First-principles data

Formula, Symmetry, Functional, Result
Er2NiSn6, Cmmm, linear response in r²SCAN, electron-phonon mass enhancement parameter λ 0.309
CaMgGeO4, Pnma, r²SCAN, enthalpy of formation -2.69 eV atom⁻¹